First-principles data

gallium mononitride (GaN), (Mn(Ga)–V(Ga)) defect complex, spin-5/2 center with charge 0, near-Cs symmetry by HSE06 hybrid DFT (remark: may be spin-contaminated) => spin population summed over all Ga atoms 0.08 electrons, spin population summed over all Mn atoms 3.19 electrons, spin population summed over all N atoms 1.73 electrons